Simulation summary

crystal	case	theory	remark	result
bulk diffusion of Ru in Mo	-	DFT (r2SCAN)	this method missed its lab check	Arrhenius activation energy for diffusion, including any point-defect formation term 3.93 eV
Al diffusion along the (10-13)[1-210] symmetric tilt grain boundary in hcp Ru	-	RPBE	the same calculation in r2SCAN missed its lab check	Q = E_f + Em along [1-210] (E_f = 0 if no defect must form) 2.84 eV; Q = E_f + Em along [30-3-2] (E_f = 0 if no defect must form) 4.36 eV; activation energy in the easiest direction minus the bulk value -1.60 eV; minimum Qgb plus segregation energy, relative to lattice diffusion -2.08 eV
P diffusion along the Σ9 (221)[1-10] symmetric tilt grain boundary in fcc Ir	-	DFT (r2SCAN)	this method missed its lab check	Q = E_f + Em along [1-10] (E_f = 0 if no defect must form) 0.83 eV; Q = E_f + Em along [11-4] (E_f = 0 if no defect must form) 3.04 eV; activation energy in the easiest direction minus the bulk value -1.30 eV; minimum Qgb plus segregation energy, relative to lattice diffusion -3.41 eV
W diffusion along the coincidence interface of Ir(111) with Ti-terminated TiN(111)	matched at 16:13 surface cells, rotated by 13.9°, TiN strained by 0.8% and 0.8%	DFT (r2SCAN)	this method missed its lab check; an idealized interface; metastable, as the host can rebuild around the defect	Q = E_f + Em along [-101] (E_f = 0 if no defect must form) 4.37 eV; Q = E_f + Em along [1-21] (E_f = 0 if no defect must form) 4.37 eV; activation energy in the easiest direction minus the bulk value -0.49 eV; minimum Qgb plus segregation energy, relative to lattice diffusion -0.24 eV